cubic BAs, substitutional sodium impurity at the boron site (NaB), charge -2, Na relaxed off the site, like an interstitial beside a vacancy, no free-carrier scattering, 1e20 defects/cm³
functional: PBEsol (partly with r²SCAN force constants) + T-matrix and Boltzmann transport
remark: the same calculation in r2SCAN missed its lab check on dopants that give free carriers; from a small supercell, whose images affect the defect strongly; rough, as a distortion around the defect is nearly unstable
average mass-only phonon-defect scattering rate at 1.5 THz: 0.0067 ns⁻¹
average mass-only phonon-defect scattering rate at 2 THz: 0.023 ns⁻¹
average mass-only phonon-defect scattering rate at 3 THz: 0.15 ns⁻¹
average mass-only phonon-defect scattering rate at 4 THz: 0.85 ns⁻¹
average mass-only phonon-defect scattering rate at 6 THz: 1.3 ns⁻¹
average mass-only phonon-defect scattering rate at 8 THz: 0.29 ns⁻¹

gaseous Ta(CH2SiMe3)Cl4, name: tetrachloro(trimethylsilylmethyl)tantalum
functional: binary-encounter-Bethe (BEB) theory on Hartree-Fock orbitals with an ωB97M-V threshold
remark: not checked against measurements
total ionization cross section at an incident electron energy of 12 eV: 0.226 Å²
total ionization cross section at an incident electron energy of 15 eV: 2.64 Å²
total ionization cross section at an incident electron energy of 20 eV: 9.87 Å²
total ionization cross section at an incident electron energy of 30 eV: 19.8 Å²
total ionization cross section at an incident electron energy of 50 eV: 27.9 Å²
total ionization cross section at an incident electron energy of 70 eV: 29.5 Å²

adsorbed I atom on the Si-terminated NbSi2(10-12) surface precovered with 6.5 Br atoms/nm², 1.53 nm² cell
functional: r²SCAN+rVV10//rev-vdW-DF2
remark: the same calculation in rev-vdW-DF2 missed its lab check on clean surfaces; the surface itself rearranges
energy of adsorption (negative = exothermic): -1.91 eV
change in adsorbate binding energy from the clean surface (positive = weakened, negative = strengthened): 0.97 eV

amorphous indium-zinc oxide (1:3 In:Zn), O atom (bonded to 2 In and 2 Zn; 3.09 Å from the defect) at an O vacancy with one H 4.1 Å away (charge -1; as H on metal; the missing O was bonded to 1 In and 3 Zn; the metals nearest to the vacant site are In at 1.4 Å, Zn at 1.8 Å, Zn at 2.1 Å, Zn at 2.7 Å and Zn at 3.3 Å)
functional: LAK on r²SCAN geometries
remark: such values missed their lab check; a learned potential made the glass; it may ionize in a larger cell; metals trap two of the electrons, and in HSE06 such forms are almost never as stable as charge +1; the sign means little, as η is near 1
¹⁷O QCC (C_Q): 1.44 MHz

(101)-oriented α-cristobalite SiO2 with a single-silanol surface concentration of 4.9 × 10¹⁴ cm⁻², surface O atom (bonded to Si, and to Y of the adsorbate; accepting an H bond from O; 0.3 Å below the adsorbate-free surface's top heavy atom) beside the adsorbed product of the step O-H* + Y(MeCp)3 → O-Y(MeCp)2* + MeCpH, coverage 0.61 per nm²
functional: PBEsol ΔSCF on r²SCAN+rVV10 geometries
remark: its lab check passed, but had no case like this; the product may have lower forms
binding energy Eb of the oxygen 1s level with respect to the vacuum level of the surface without adsorbates (calibrated to one measured line): 535.83 eV
O 1s binding energy shift relative to the substrate peak: -2.11 eV

GaN, tin–nitrogen defect pair (Sn_Ga–N_i), charge 0, C1 but nearly Cs symmetry, local vibrational mode: the 2nd highest of 4
functional: r²SCAN
normalised kinetic energy distribution (KED) weight in the mode for a neighbouring N atom 1.57 Å away from the defect's N: 0.40
fractional contribution of the defect's nitrogen atom to the kinetic energy of the mode: 0.36
kinetic energy distribution (KED) fraction for one gallium atom 1.83 Å from the defect's nitrogen: 0.03
vibration angle of the defect's N atom with respect to the c-axis: 54 deg

4H-SiC(11-20), clean before adsorbing 7.5 O nm⁻², 1.07 nm² cell
functional: r²SCAN+rVV10
remark: a rebuilt layer, which a real surface needn't reach
Q_Bader (mean, before modification) of surface Si that ends up bonded to 1 added O: 2.84 e
mean net atomic charge (Bader) after modification, surface Si with 1 added O neighbors: 2.76 e
mean Si–C back-bond length before modification, for back bonds that stay intact, surface Si bonded to 1 of the added O: 1.876 Å
average backbond length to C after the modification for surface Si bound to 1 of the added O (intact backbonds only): 1.865 Å

interstitial O defect in the near-interface region of a SiO2/4H-SiC(1-100) stack, 4.7 Å into the amorphous SiO2 from interface 2, bonded to 1 O + 1 Si at charge 0, bonded to 2 Si at charge -2
functional: HISS
remark: one site in one model; the same calculation in HSE06 missed its lab check
(0/-1) charge transition level above the VBM of 4H-SiC: 1.67 eV
(-1/-2) charge transition level above the VBM of 4H-SiC: 1.73 eV

Nb4N3 [I4/mmm, #139], B bound to the N vacancy, the lowest of the inequivalent N sites, B next to 6 Nb
functional: r²SCAN
shortest boron-niobium distance: 2.15 Å
off-centre distance of boron from the closest ideal nitrogen site (vacated): 0.00 Å

gaseous SiH2(SMe), name: dihydrido(methanethiolato)silicon
functional: binary-encounter-Bethe (BEB) theory on G0W0 levels//ωB97X-D3(BJ)
remark: not checked against measurements
electron energy E_max at peak ionization cross section: 60 eV

amorphous indium gallium zinc oxide with an atomic ratio of In:Ga:Zn = 1:1:4, Ga atom (bonded to 4 O; 3.81 Å from the defect) at an O vacancy (charge +2; the missing O was bonded to 1 Ga and 2 Zn; nearest metals Zn at 2.1 Å, Zn at 2.3 Å, Ga at 2.9 Å, Zn at 3.1 Å and Zn at 3.2 Å)
functional: LAK on r²SCAN geometries
remark: such values missed their lab check; a learned potential made the glass
nuclear quadrupole coupling constant C_Q of ⁷¹Ga: -13.1 MHz

the aqueous oxidation of the Ge-Si bond of GeH(SiH3)2-SiH3 (a cluster model of SiGe) by H2O2 with NH3, 3 further explicit waters, etchant at 1 mol/L, its parts already together, multistep oxidation
functional: LC-ωPBE-D3(BJ)/SMD//B3LYP-D4
remark: this method missed its lab check
ΔG(separated reactants → reactant complex) at 25 °C: 31.9 kJ mol⁻¹
G_rel of the 1st TS (forming Si–O bond, 25 °C, zero at separated reactants): 60.7 kJ mol⁻¹
Gibbs energy change on forming the intermediate (bond not yet broken) from the isolated reactants at 25 °C: 53.8 kJ mol⁻¹
Gibbs energy of the second transition state relative to the separated reactants (Ge-O forms, Ge-Si breaks, O-O breaks and 2 H transfers, 25 °C): 105.4 kJ/mol
Gibbs energy ΔG of the post-reactive complex relative to the reactants at infinite separation (25 °C): -376.8 kJ mol⁻¹

InGaZnO4 (amorphous, 6.9 surface OH per nm²), O atom (in Br2HOSn; bonded to H and Sn, and to Ga of the surface) of the adsorbed product of the step O-SnBr3* + H2O → O-SnBr2(OH)* + HBr (earlier: SnBr4 binds at O-H and loses Br as HBr), coverage 0.86 per nm²
functional: r²SCAN+rVV10
remark: one small patch, and a learned potential made the glass; the surface is metastable, as it has a lower form; the product may have lower forms
bonded O–H distance: 0.96 Å
bonded O–Sn distance: 2.14 Å
length of the O-Ga bond to the substrate: 1.91 Å
vertical position with respect to the top non-H surface atom prior to adsorption: 0.3 Å

gas-phase abstraction pathway from SnCl4 + GeH3 to SnCl3 + GeH3Cl
functional: CCSD(T)//ωB97X-D3(BJ)
remark: the same calculation in ωB97M-V missed its lab check on activation energies; its basis overbinds saddles with such heavy atoms, so the barrier is probably too low
enthalpy of activation at 298 K (doublet pathway, from separated reactants): 16.7 kJ mol⁻¹

Si(111) surface covered with adsorbed fluorine, reaction H(g) + F* → HF(g) (abstraction by a radical) at a surface Si atom, 1.15 nm² cell
functional: r²SCAN+rVV10
TS distance between the H and F atoms that become bonded: 1.24 Å
R(Si-F) in the transition-state geometry, bond broken: 1.80 Å
lower limit of the transition-state imaginary frequency: 1428 cm-1

amorphous indium-gallium oxide (1:5 In:Ga), O atom (neighbours Ga at 1.84 Å (which has 4 O), Ga at 1.85 Å (5 O), Ga at 1.95 Å (5 O)), defect-free, quenched sample 2, 1 eV broadening, energy scale calibrated to ZnO's measured peak
functional: r²SCAN with a full core hole
remark: not checked against measurements; a learned potential made the glass
O K-edge XANES peak height (absolute cross section, peak 1 of 3): 1.36 Mb
oxygen K-edge photoabsorption cross section at peak 2 of 3: 0.87 Mb
absolute height of the 3rd of 3 oxygen K-edge absorption peaks: 0.47 Mb

OH on GaAs(100)(2×2) terminated by As dimers carrying one H per dimer, coverage 0.78 per nm², intact
functional: r²SCAN+rVV10
remark: at best metastable, as a reacted form is lower in r2SCAN+rVV10; a bond of the surface opens
net QTAIM charge of the adsorbate: -0.71 e
adsorption-induced vacuum level shift: 0.10 eV
adsorbate magnetic moment, Hirshfeld spin analysis, magnitude: 0.08 μ_B

amorphous indium gallium zinc oxide with an atomic ratio of In:Ga:Zn = 10:1:1, O atom (bonded to 4 In at 2.09 to 2.35 Å), defect-free, quenched sample 5
functional: LAK on r²SCAN geometries
remark: such values missed their lab check; a learned potential made the glass
¹⁷O QCC (C_Q): 2.59 MHz

CF2C(O)O adsorbed on the Ir(111) surface precovered with 7.8 × 10^14 F atoms/cm², 1.03 nm² cell
functional: rev-vdW-DF2
net atoms-in-molecules (AIM) charge of the adsorbate: -0.57 e
work function change upon adsorption, ΔΦ: -0.09 eV
highest unscaled harmonic adsorbate frequency ω_max: 1322 cm-1

amorphous indium gallium zinc oxide with an atomic ratio of In:Ga:Zn = 2:1:3, O atom (bonded to 1 In and 3 Zn at 1.95 to 2.25 Å), defect-free, quenched sample 7
functional: LAK on r²SCAN geometries
remark: such values missed their lab check; a learned potential made the glass
¹⁷O QCC (C_Q): 1.97 MHz

an adatom of Cr on free-standing monolayer 1T-HfS2
functional: rev-vdW-DF2
most stable charge state for EF at midgap: 1 e

AlN:Mg,Si (16.7 and 16.7 cat%, respectively), layered hexagonal structure with the layers fixed flat, clamped to the wurtzite phase's (0001) plane at -3% biaxial strain, one quasi-random Al32Mg8Si8N48 cell
functional: DFT-LDA
remark: the same calculation in HSE06 missed its lab check
calculated energy band gap (counting any defect levels): 3.1 eV

the reaction AlI2* → AlI* + I* on Al-terminated NiAl(100)
functional: harmonic transition-state theory on rev-vdW-DF2
remark: this method missed its lab check on barriers
log10 of the site-normalized backward rate constant in s⁻¹ at unit coverages, 300 °C: 6.5

single Co adatom on Ni-substituted Ta(110) (Ni in 1/4 of the top layer)
functional: GGA-PBEsol
remark: functionals disagree on its spin; the added element's arrangement is assumed
dTS(ad–Ta), shortest, lowest-barrier hop: 2.29 Å
zTS − z_top(clean) for the lowest-barrier hop: 1.73 Å
q_Bader at the saddle point of the easiest hop: -0.50 e
magnitude of the adatom's Hirshfeld magnetic moment (spin only) at the easiest hop's transition state: 0.79 μ_B

NbB2 [P6/mmm], F migration by the interstitial mechanism, in the fastest direction, within the (001) plane
functional: PBEsol + harmonic transition-state theory on rescaled r²SCAN geometries and vibrations
remark: not checked against measurements; the real crystal is probably full of vacancies, unlike this ideal one; most of the impurity would be trapped at vacancies, so a measured diffusivity would be lower
base-10 logarithm of the diffusivity D (m²/s) at 100 °C: -13.3
base-10 logarithm of the diffusivity D (m²/s) at 400 °C: -10.5
base-10 logarithm of the diffusivity D (m²/s) at 800 °C: -9.1
apparent activation energy of the diffusion coefficient at 400 °C: 0.47 eV
base-10 logarithm of the Arrhenius prefactor for diffusion in m²/s at 400 °C: -6.9

the gas-phase protolysis SiHCl2OCH3 + CH3OH → SiCl2(OCH3)2 + H2
functional: transition-state theory with Eckart tunneling on ωB97M-V//ωB97X-D3(BJ)
remark: this method missed its lab check on rates
high-pressure-limit log₁₀(reaction efficiency per collision) at 100 °C: -21.2
high-pressure-limit log₁₀(reaction efficiency per collision) at 200 °C: -18.1
high-pressure-limit log₁₀(reaction efficiency per collision) at 300 °C: -15.9
high-pressure-limit log₁₀(reaction efficiency per collision) at 400 °C: -14.4

SiHCl3* → SiHCl2* + Cl* on Si-terminated NiSi2(111) with 8.7 Cl nm⁻² preadsorbed, 1.15 nm² cell
functional: rev-vdW-DF2
remark: this method missed its lab check on clean surfaces' barriers; the surface itself rearranges; the barrier may be too high, as the path starts above the reactants' lowest state; the layer rearranges into a higher form than its reference, and a lower one may exist
activation barrier relative to the adsorbed reactant: 2.85 eV

α-Ga2O3:Si (R-3c) with Si_Ga on 6.25% of Ga sites, 2.6×10²¹ cm⁻³, periodic array of neutral dopants, at the undoped r2SCAN lattice, no spin-orbit coupling
functional: HSE06 on r²SCAN geometries
remark: not checked against measurements
Fermi energy EF above the conduction-band minimum (CBM): 1.889 eV

•In≡P2O dangling bond with an added H, near the HfO2/InP(001) interface with In termination, 1.0 Å into the InP from interface 2, the lower cation-terminated (001) face of InP against HfO2
functional: HSE
remark: one site in one model; the carrier is trapped on other atoms nearby; a lower structure may be missing; a form with H as a separate proton is probably lower; not checked against measurements
binding energy of H relative to a free H atom (positive if bound), charge state 0 before and after binding: 2.40 eV

gas-phase dissociation NiMe2(cod)⁺ (rearranged) → NiMe2 + cod⁺, cod: 1,5-cyclooctadiene
functional: ωB97M-V//ωB97X-D3(BJ)
remark: not checked against measurements; a ground state's spin is unsure
dissociation energy D_0: 4.96 eV

amorphous indium-gallium oxide (1:2 In:Ga), O atom (bonded to 1 In and 2 Ga; 3.77 Å from the defect) at interstitial H (charge -1; as H on metal; nearest metals In at 1.8 Å, In at 2.0 Å, Ga at 2.7 Å, Ga at 2.9 Å and Ga at 3.0 Å)
functional: LAK on r²SCAN geometries
remark: such values missed their lab check; a learned potential made the glass; usually not the lowest form at this charge
¹⁷O QCC (C_Q): 4.98 MHz

monoclinic ZrO2, substitutional carbon impurity at the oxygen site (CO), on the O site with 3 Zr neighbours at a mean 2.09 Å, net spin 1 μB at charge +3 and 2 μB at charge +2
functional: DD-r²SCAN
remark: it has rearranged away from the named sites; one charge is never the lowest (negative U); the spin is unsure; such values missed their lab check
vertical photoionization energy for electron emission from charge state +2: 4.78 eV